compound; space group; system; method; remark; result
β-Si₃N₄(0001) (6.0 NH₂/nm², 6.0 NH/nm²); -; "O atom (in C6O6W; bonded to C; 4.3 Å above the adsorbate-free surface's top heavy atom; one of 4 alike) of reacted W(CO)6 (turned into C6H2NO6W (with NH2 from the slab, on Si)), adsorbate coverage of 0.67 per nm²"; PBEsol ΔSCF on r2SCAN+rVV10 geometries; "its lab check passed, but had no case like this; other products may be lower"; O 1s BE (vs. E_vac of the adsorbate-free surface, one-point calibration to experiment) 537.20 eV
a-SiO₂ (4.1 OH/nm²); -; reaction WF6 → WF5* + F* (opening one of the surface's Si-O bonds), lateral cell area: 1.45 nm²; r2SCAN+rVV10; "one patch of a glass that a learned potential made; the slab has a lower form"; "atoms-in-molecules (AIM) charge of the reacting Si atom at the transition state 3.36 e; atoms-in-molecules (AIM) charge of the reacting O atom at the transition state -1.44 e; atoms-in-molecules (AIM) charge of the reacting W atom at the transition state 3.44 e; atoms-in-molecules (AIM) charge of the reacting F atom at the transition state -0.82 e"
native copper oxide modeled as Cu₂O(100) with 5.6 bridging OH nm⁻²; -; reaction O-H* + CoCp(CO)2 → O-Co(CO)2* + CpH (CoCp(CO)2 = dicarbonyl(cyclopentadienyl)cobalt), lateral cell area 1.43 nm², under 10 Pa of gas; transition-state theory on r2SCAN+rVV10; "this method missed its lab check on sticking probabilities; its electronic state is in doubt; with estimated vibrations"; "log10 of the forward prefactor in s⁻¹ at 250 °C, with the adsorbed state as the initial state 12.0; log10 of the first-order rate constant for reaction of the adsorbed species, in s⁻¹, at 250 °C -2.0"
CuAu-I ordered InGaAs2; P-4m2; Ga on As's site, an ordered alloy, in its lowest form at each charge; HSE06; not checked against measurements; "defect level E(0/-1) − Ev, hydrostatic strain with ΔV/V₀ = -1.5% 0.592 eV; defect level E(0/-1) − Ev, (001) biaxial strain of -2% 0.633 eV"
product complex in the SiH₃SiCl₃ + HN(CH₃)₂ silylation channel of the gas-phase SiH₃N(CH₃)₂ + SiHCl₃ reaction; -; 2S+1 = 1; ωB97M-V//ωB97X-D3(BJ); not checked against measurements; ΔH(298 K) relative to separated reactants 18.0 kJ/mol
a-HfO₂ (6.7 OH/nm²); -; "reaction O-H* + HfCp(OMe)3 → O-Hf(C5H5)(OMe)2* + MeOH (HfCp(OMe)3 = (cyclopentadienyl)trimethoxohafnium) at a full inhibitor layer of bis(dimethylamino)dimethylsilane (bound by SiMe2(NMe2)2 + H* → SiC4H12N* + C2H7N; 1.7 per nm²), lateral cell area: 1.19 nm²"; r2SCAN+rVV10; "not checked against measurements; includes a rearrangement of the surface; one patch of a glass that a learned potential made; the top may be a constrained point on the way into the layer"; "transition-state energy referenced to the reactants at infinite separation -0.06 eV; shift of the transition-state energy by the inhibitor, inhibited less uninhibited surface, each at its best site 1.94 eV"
O interstitial near the amorphous SiO₂/amorphous InGaZnO₄ interface; -; 1.6 Å inside a-SiO₂ from interface 2, coordinated by 2 O (q = +2) or 2 Si (q = -2), EF = EV of a-InGaZnO₄, O₂ molecule reference; HSE06; "one site in one model; the defect moves or rebonds away from this site; not converged with the cell's size; not checked against measurements"; "defect formation energy in charge state -1 3.82 eV; defect formation energy in charge state -2 5.70 eV"
P solute at the fcc Ir Σ3 (111)[1-10] STGB (coherent twin); -; Ir-site substitution, solute areal density 3.12 nm⁻²; r²SCAN; -; "shortest P–Ir interatomic distance 2.40 Å; Bader partial charge on the P solute 0.16 e; expansion normal to the boundary relative to the clean boundary 0.01 Å"
iron–oxygen vacancy pair (Fe on the Ti site) located at the 180° (100) domain boundary in tetragonal PbTiO₃; -; lattice parameters a and b constrained to those of SrTiO₃, defect pair with q = +1 at (0.5, 0.5, 0.5) and (0.5, 0.5, 0) in nonpolar parent coordinates, areal pair density 1/(65 Å²), migrating wall held planar; LDA on r2SCAN+rVV10 geometries; "not checked against measurements; the defect partly reverses its neighbours; uncorrected for its images' field, which can attract the wall; may not be converged with the cell's length"; "activation energy for the domain wall to step through the defect (easier direction) 0.228 eV; barrier to the wall stepping through the defect in the less favorable direction 0.232 eV; overall DW propagation barrier across the defect site (easier direction) 0.560 eV; overall migration barrier of the domain wall past the defect in the harder direction 0.654 eV"
7 at.% F-doped silica glass (SiOF) modeled as Si₃₆F₈O₆₈; -; one He atom, transition-state structure in the ring of 12 Si and 12 O forming one cell's limiting constriction, whose centre lies 2.53 Å from the nearest atom of the undistorted network, shortest contact 2.60 Å from guest He to host O; r2SCAN+rVV10; the glass is a bond-switching model; "largest harmonic wavenumber of the guest species with the host immobilized 240 1/cm; ω_harm of the guest (2nd highest mode, fixed host) 150 1/cm"
surface reaction cyclo[C(CH₂CH₃)(SiCl)CHCHCHCH](ads) → EtCp(ads) + SiCl(ads) on Ru/Si-terminated RuSi(110) (CsCl structure); -; -; RPBE//rev-vdW-DF2; -; activation energy from the adsorbed reactant 0.61 eV
bare Ru(0001); -; "(1,3-cyclohexadiene)(p-cymene)ruthenium adsorbed on a full inhibitor layer of bis(dimethylamino)dimethylsilane (bound by SiMe2(NMe2)2 → SiC6H17N2* + ½ H2; 1.9 per nm²), less one molecule per cell,, 1.57 nm² cell"; r2SCAN+rVV10; it binds more strongly between the inhibitors; "shortest H–Ru distance between the molecule and the surface (H in the molecule, Ru in the surface) 2.79 Å; height of the precursor Ru atom above the topmost heavy atom of the undisturbed layer 0.3 Å; net molecular charge in the adsorbed state (Bader partitioning) -0.09 e"
4H-CSi; P6₃mc; point defect H_C, 4H, [H_C(k)] = 1×10²⁰ cm⁻³, q = +1, H relaxed off-site, electron–phonon scattering not included, isotropic average; HSE06 (partly with r2SCAN force constants) + T-matrix and Boltzmann transport; "the same calculation in r2SCAN missed its lab check on dopants that give free carriers; from a small supercell, whose images affect the defect strongly; rough, as an atom is too loosely held to be harmonic"; phonon thermal conductivity at 300 K with the defect's mass mismatch but unchanged force constants 449 W/(m K)
tetragonal GeSi₃; P-4m2; point defect Znᵢ, ordered phase of the alloy; DD-RSH-CAM; "a lower state may be missing; this method missed its lab check"; "(+/0) CTL above the VBM 0.50 eV; (+/0) CTL below the CBM 0.39 eV"
thulium-doped ZrO₂ in the polar Pca2_1 phase, Tm on 12.5% of cation sites with compensating V_O on 3.12% of O sites; -; 0 GPa, Zr₂₈Tm₄O₆₂ quasirandom supercell, single configuration, single domain, 1-axis on the long axis, 3-axis on the polarization vector as defined from cubic fluorite; PBEsol; not checked against measurements; "piezoelectric coefficient e31 0.36 C/m²; piezoelectric coefficient e32 -1.13 C/m²; piezoelectric coefficient e15 -0.01 C/m²; piezoelectric coefficient e24 1.05 C/m²"
H-covered Si(001)-(2×1) with rebonded SB step edges, apart from the reacting sites; -; reaction GeH4(g) → GeH3* + H* (dissociative adsorption) at two neighbouring rebonded atoms at a step's foot (bare Si and bare Si), 4.73 nm² slab cell; rev-vdW-DF2//r2SCAN+rVV10; "not checked against measurements; other bonds change too; the product isn't quite the equation's"; overall reaction energy, from the separated reactants to the product -1.38 eV
T-phase (P4mm) PbTiO₃ (001) layer between two grounded Pt (001) contacts; -; 21 cation planes thick, ending in TiO2, fcc Pt strained to fit the film, abrupt single-domain model; LDA on r2SCAN+rVV10 geometries; "the same calculation in r2SCAN+rVV10 missed its lab check; a band edge may be pinned at the Fermi level; includes any change in the interface's bonding"; ferroelectric modulation of the electron barrier height (polarisation away from minus towards the electrode) 0.46 eV
pristine (010) facet of β-phase Ga₂O₃; -; "C atom (in C5H7O2; bonded to O and 2 C; one of 2 alike) of reacted acetylacetone (enol) (split into C5H7O2 (on Ga) and H (on O)), adsorbate coverage of 0.73 per nm²"; r2SCAN+rVV10; "the surface is metastable, as it has a lower form; other products may be lower"; "C–O bond length 1.28 Å; shortest C–C bond length 1.39 Å; C-C bond length (max) 1.50 Å; height above the topmost non-hydrogen atom of the adsorbate-free surface 3.0 Å"
intermediate in the aqueous oxidation of the Si-P bond of SiH2(OH)-PH2 (a cluster model of phosphorus-doped silicon) by HO2⁻; -; "3 further explicit waters, etchant at 1 mol/L, multistep oxidation; at this point: adduct"; B3LYP-D4/C-PCM; -; r(Si–P_leaving) 2.429 Å
amorphous In-Ga oxide (In:Ga = 3:1); -; "O atom (bonded to 3 In; 3.01 Å from the defect) at interstitial H (charge +1; as a hydroxyl; nearest metals In at 2.5 Å, In at 2.6 Å, In at 2.8 Å, In at 2.9 Å and In at 2.9 Å)"; r²SCAN; "not checked against measurements; a learned potential made the glass; without the cell's charged background, about 0.2 eV higher per unit of positive charge; with the core hole its sign may differ"; "initial-state oxygen 1s core-electron binding energy minus its mean value in the film without defects -0.22 eV; initial-state contribution to the O 1s binding energy shift, referenced to the same atom with no defect present 0.31 eV"
HfAl₂O₅ with an amorphous structure; -; reaction Hf-O + HF → Hf-F + H-O of one molecule with one Hf-O bond, at a typical 2.12 Å bond making Hf–O–Hf angles of 90° and 95°, target Hf bonded to 8 O, leaving O to 3 Hf; r2SCAN+rVV10; "a learned potential made the glass; other bonds change too; the molecule falls apart with no barrier"; reaction-energy zero-point correction ΔZPE (free gas and pristine glass as reference) 0.14 eV
SiI₂OH adsorbed on the Si-terminated (112) surface of tetragonal MoSi₂; -; -; rev-vdW-DF2; "this method missed its lab check; some starts fell apart, so it may be short-lived"; formation energy relative to H₂O(g), SiH₄(g), HI(g) and H₂(g) -3.64 eV
C₂H₄ adspecies on the Si termination of Mo₅Si₃(110); -; -; RPBE//rev-vdW-DF2; the same calculation in rev-vdW-DF2 missed its lab check; "ΔE_ads (negative for stable adsorption) -0.92 eV; formation energy ΔEf with respect to gaseous CH₄ and H₂ 1.51 eV"
bixbyite In₂O₃; Ia-3; (V_In–Hᵢ) defect complex, charge -1, spin 1/2, on the In site with 6 O at a mean 2.19 Å, about C1 symmetry, nucleus: In with 6 O at 2.13 to 2.25 Å, 2.25 Å from the atom with the most spin; DD-PBE0 on HSE06 geometries; this charge is never the stable one; "quadrupolar coupling constant CQ of ¹¹⁵In 166 MHz; site spin magnetisation (Voronoi-cell integration) -0.006 electrons"